the Si adatom on Si-terminated MnP-type PdSi(001), ideal cut, lowest-energy termination by r2SCAN (remark: not checked against measurements; its lowest form is Si vacancy plus 2 × Si adatom; a lower path may exist; a lower form of the defect may exist; may depend on the cell's size; this ideal face wouldn't be stable in equilibrium; an unusually large prefactor, for which the harmonic approximation is untested) => Vineyard attempt frequency along [010] 2000 THz